Simulation summary

A pair made of substitutional Be on the Ga site and substitutional C on the O site (Be_Ga–C_O) in β-Ga2O3 (space group C2/m) (charge +3, on the Ga site with 6 O at 1.94 to 2.07 Å and the O site with 4 Ga at 1.87 to 2.07 Å, atom: Be with 4 O at 1.56 to 1.82 Å and 2 Ga at 2.53 Å, part of the defect) was studied in HSE06 ΔSCF on r²SCAN geometries (remark: such values missed their lab check, which had only other elements), where its core-level Be 1s binding-energy shift (relative to Be on Ga's site at charge -1) equals 2.18 eV.